Calculated properties

| Compound | Case | Functional | Remark | Result |
|---|---|---|---|---|
| Ru(0001), with a quarter layer of O in hcp hollows (2×2) | F atom (bonded to C; one of 3 alike) of intact adsorbed CF3, coverage 0.99 per nm² | PBEsol ΔSCF on r2SCAN+rVV10 geometries | not checked against measurements | ΔBE(F 1s) vs. F bonded to H in HF(g) (adsorbate-free surface work function Φ added) -3.43 eV |
| H/Ge(100)-(2×1) (1 ML, one H per dimer atom) | F atom (bonded to Ge of the surface; accepting an H bond from F) of reacted F2 (split into HF (with H from the slab, with no bond to the surface) and F (on Ge)), adsorbate coverage of 0.78 per nm² | PBEsol ΔSCF on r2SCAN+rVV10 geometries | not checked against measurements; other products may be lower | F 1s core-electron binding energy shift (ΔCEBE) relative to F bound to F in an isolated F<sub>2</sub> molecule -7.47 eV |